DFT results

- α-cristobalite SiO2(101) with 4.9 Q³ silanols/nm², O atom (in C6H14O3V; bonded to V; accepting an H bond from O) of the adsorbed product of the step O-H* + VO(OiPr)3 → O-VO(OiPr)2* + iPrOH, coverage = 0.61/nm2: r2SCAN+rVV10 (remark: the product may have lower forms) oxygen–vanadium bond length 1.59 Å, H···acceptor distance of the hydrogen bond accepted from O 2.07 Å, height relative to the topmost heavy atom of the surface before adsorption 1.6 Å
- freestanding (010)-oriented monoclinic ZrO2 (P21/c) thin film with a thickness of 6 cation layers, with 1 adsorbed NH3 per face in a 27 Å² surface unit cell: r2SCAN+rVV10 (remark: not checked against measurements) average metal–NH2 bond length of surface μ_2-NH2 2.25 Å, avg. NH2 Bader charge (at the surface, bound to 2 cations) -0.58 e, mean d(M–O_2c) at the surface 2.03 Å, average Bader charge on surface O atoms bonded to 2 cations -1.27 e, mean d(M–O_3c) at the surface 2.16 Å, average Bader charge on surface O atoms bonded to 3 cations -1.33 e
- MoO2Br2/SiH(CH3)3 thermal ALD process for Mo on Mo(110), doses: 10 Pa for 2 s then 100 Pa for 10 s, with 5 s purges: a mean-field microkinetic model on optB88-vdW//rev-vdW-DF2 (worse than guessing on published processes) (remark: this model missed its lab check; some by-products' volatility is assumed; saturation is unsure, as dense layers rebuild the surface; no growth of Mo, with solid C favoured; that may be false, as this functional puts deposition too far uphill) net growth per cycle (GPC) of Mo at 200 °C 0.00 atoms/nm², net growth per cycle (GPC) of Mo at 300 °C 0.00 atoms/nm²
- clean TiN(100) surface, reaction [C5H9O2]* + Ru(EtCp)2 → EtCp* + [C5H9O2]Ru(EtCp)* (Ru(EtCp)2 = bis(ethylcyclopentadienyl)ruthenium) at a full inhibitor layer of pivalic acid (bound by tBuCOOH → C5H9O2* + ½ H2; 3.9 per nm²), simulation cell cross-section 1.78 nm²: rev-vdW-DF2//r2SCAN+rVV10 (remark: not checked against measurements; from a constrained structure, not a true saddle; its electronic state is in doubt; the reference layer relaxed to a lower form) transition-state energy relative to the adsorbed state 10.50 eV
- β-Ga2O3, C-H pair (C_O–H_i), lowest-energy configuration for each charge state: DD-r2SCAN (remark: its two charges lie on unlike sites or axes; not checked against measurements) transition level ε(-/+) measured from the VBM 3.25 eV, pressure coefficient of the (+1/-1) transition level relative to the valence band maximum 0 meV/GPa, pressure coefficient of the (+1/-1) transition level relative to the conduction band, as depth below the CBM 45 meV/GPa
- rutile SnO2 in P42/mnm, C on O's site, charge -1, spin 1/2, about C2v symmetry, nucleus: Sn with 5 O at 2.06 to 2.12 Å and 1 C at 2.08 Å, 2.08 Å from the atom with the most spin, mean of 3 alike: PBEsol on HSE06 geometries (remark: the isotropic part lacks core polarization) isotropic component of the tin-119 hyperfine tensor 628 MHz, anisotropic part (A∥ − a)/2 of the ¹¹⁹Sn hyperfine interaction -12.0 MHz
- hydroxylated monoclinic HfO2(-111) surface (2.3 terminal OH/nm², 2.3 bridging OH/nm²), O atom (bonded to C; accepting an H bond from O; one of 2 alike) of intact adsorbed Mo(CO)6, coverage = 0.76/nm2: r2SCAN ΔSCF on r2SCAN+rVV10 geometries (remark: not checked against measurements; a bond of the surface opens) core-level O 1s binding-energy shift (relative to O bonded to C in gaseous hexacarbonylmolybdenum) -1.41 eV, initial-state part of the O 1s shift (relative to O bonded to C in gaseous hexacarbonylmolybdenum) -0.27 eV, final-state (screening) part of the O 1s shift (relative to O bonded to C in gaseous hexacarbonylmolybdenum) -1.14 eV
- CO2 on CO-precovered Ir(111) (5.8 CO/nm²), cell cross-section 1.03 nm^2: RPBE//rev-vdW-DF2 (remark: the same calculation in rev-vdW-DF2 missed its lab check on clean surfaces) energy of adsorption (negative = exothermic) 0.06 eV, shift in adsorption energy vs. the clean surface (positive if weaker) -0.05 eV
- polar Pca2₁ HfO2 containing Be on 6.25% of cation sites together with compensating O-site vacancies on 3.12% of O sites, unstressed, one Hf30Be2O62 SQS, uniform polarization inversion, polar → tetragonal → reversed polar: PBEsol (remark: not checked against measurements; the tetragonal structure is distorted) polarization switching barrier 51.2 meV per formula unit, end-point energy difference of the switching path (final minus initial) at fixed dopant arrangement 29.6 meV per formula unit, half the switched polarization along c 44.6 μC cm⁻²
- hydroxylated α-Al2O3(0001), with 15.3 bridging OH per nm², after replacing 10.2 OH per nm² by Cl, reaction OH(surface) + 1/2 Cl2(g) → Cl(surface) + 1/2 O2(g) + 1/2 H2(g), 1.37 nm² cell: HSE06//r2SCAN+rVV10 (remark: not checked against measurements; a rebuilt layer, which a real surface needn't reach) coverage-averaged reaction energy, 0 → this coverage 1.93 eV
- the gas-phase dissociation GeH(NH2)3 → Ge(NH2)3 + H: B2GP-PLYP-D3(BJ)//ωB97X-D3(BJ) (remark: not checked against measurements) bond strength (BDE, 0 K) 3.38 eV
- the reaction HF* + O* → OH* + F* on Rh(111): harmonic transition-state theory on optB88-vdW//rev-vdW-DF2 (remark: the same calculation in rev-vdW-DF2 missed its lab check on barriers; a lower minimum lies just before the saddle) base-10 logarithm of the per-site forward rate constant in s⁻¹ at 200 °C and unit coverages 10.7, base-10 logarithm of the per-site forward rate constant in s⁻¹ at 300 °C and unit coverages 10.9, base-10 logarithm of the per-site forward rate constant in s⁻¹ at 400 °C and unit coverages 10.9
- bare Si(001)-2×1, reaction SnCl2(g) → SnCl2* (addition to dangling bonds; the Sn atom bridges the two sites) at neighbouring atoms of two dimers in one row (bare Si and bare Si), slab area 2.36 nm² per cell: HSE06-D3(BJ)//r2SCAN+rVV10 (remark: not checked against measurements; other bonds change too) E_rxn of the product vs. separated reactants -2.32 eV
- ε1-Cu3Ge in Pmmn, a < b setting: RPBE + Boltzmann transport (remark: the same calculation in r2SCAN missed its lab check) ρ_a(295 K), phonon-limited 7.70 μΩ·cm, phonon-limited electrical resistivity along b at 295 K 9.37 μΩ·cm, phonon-limited electrical resistivity along c at 295 K 11.8 μΩ·cm, orientationally averaged phonon-limited resistivity at 295 K 9.33 μΩ·cm
- gaseous TaS, name: tantalum monosulfide: ωB97M-V//ωB97X-D3(BJ) (remark: a ground state's spin is unsure) ground state multiplicity M 2
- InGaZnO4 in P2/m, Sn on In's site next to a vacancy of Ga, Ga and Zn ordered in rows, charge -1, spin 1/2, on the In site with 6 O at a mean 2.19 Å, about C1 symmetry, nucleus: O with 2 Ga at 1.90 to 1.91 Å and 1 Zn at 1.99 Å, 2.59 Å from the atom with the most spin: r2SCAN on HSE06 geometries (remark: in a test radical the isotropic part was over 25% off the all-electron value) a_iso(¹⁷O) -6.46 MHz, ¹⁷O axial hyperfine parameter b with A∥ = a + 2b -7.94 MHz
- reaction Si2H6* → 2 SiH3* on Si-terminated tetragonal MoSi2(112) precovered with 16.9 Si per nm², cell cross-section 1.24 nm^2: optB88-vdW//rev-vdW-DF2 (remark: the same calculation in rev-vdW-DF2 missed its lab check on clean surfaces' barriers; the surface itself rearranges; the layer rearranges into a lower form than its reference; the layer has a lower arrangement that the search missed; counts from the reactant's rearranged layer) activation energy (E_a) relative to the adsorbed reactant state 0.89 eV, reverse activation barrier from the separately adsorbed products 2.33 eV
- gaseous MoEtCl4⁺, triplet, rearranged, cation of: tetrachloro(ethyl)molybdenum: ωB97X-D3(BJ) zero-point energy 1.975 eV
- Ru(0001)-(2×2) with 0.25 ML of O in hcp sites, Cl atom (bonded to Si, and to Ru of the surface; Cl-Si 2.39 Å, Cl-surface Ru 2.41 Å; one of 2 alike) of intact adsorbed Si2Cl6, coverage = 0.99/nm2: RPBE ΔSCF on r2SCAN+rVV10 geometries (remark: not checked against measurements; at best metastable, as a reacted form is lower) Cl 2p3/2 binding energy shift relative to Cl bonded to Si in gas-phase Si2Cl6 (work function of the adsorbate-free surface added) -2.99 eV
- the gas-phase dissociative electron attachment e⁻ + SbO2Cl → SbOCl + O⁻: ωB97M-V//ωB97X-D3(BJ) (remark: not checked against measurements) thermochemical onset at 0 K 0.57 eV
- capture of a free electron by vapor-phase Bi(SiH3)2 with dissociation to Bi(SiH3)⁻ + SiH3: r2SCAN-D4//ωB97X-D3(BJ) (remark: not checked against measurements) thermochemical onset at 0 K 0.30 eV
- rutile-structured TiO2 with 2 gallium substituted for titanium and 1 missing oxygen atom per 8 formula units, lowest-energy configuration found, (110) film coherently strained to SnO2, space group P1: r2SCAN+rVV10 (remark: not checked against measurements; for one orientation of the dopants) average bond length d_av of Ga 1.924 Å, length of the shortest bond to any gallium atom 1.879 Å, Ga effective coordination number 4.4, max. Ga displacement from ideal site 0.62 Å, average bond length d_av of Ti 1.927 Å, length of the shortest bond to any titanium atom 1.754 Å
- aqueous cleavage of the Si-O bond of Si(OSiH3)F2-OSiH3 (a cluster model of SiO2) by water (helped by NH4⁺), explicit solvation by 3 further H2O, 1 mol dm⁻³ etchant, by an associative mechanism: LC-ωPBE-D3(BJ)/SMD//B3LYP-D4 (remark: this method missed its lab check; in ωB97M-V/SMD it lies below a neighboring minimum, so is no barrier from that side) TS3 free energy referenced to the free reactants (H transfer, 25 °C) 49.5 kJ/mol
- aqueous oxidation of the Si-B bond of Si(OH)3-BH3⁻ (a cluster model of boron-doped silicon) by H2O2, 3 extra explicit waters, c(etchant) = 1 mol/L, oxidation in one step: ωB97M-V/SMD//B3LYP-D4 (remark: this method missed its lab check; B3LYP-D4 and ωB97M-V disagree, so the saddle may be misplaced; probably too high, as this functional overestimates saddles with a long O-O bond) ΔG‡(25 °C, largest rise from reactants or any earlier minimum) 143.2 kJ/mol, log10 k (Eyring, per bond, k in s⁻¹, 25 °C, 1 M etchant) -12.3, log10 k_Eyring (second order, per bond, k in L mol⁻¹ s⁻¹, dilute limit, 25 °C) -12.3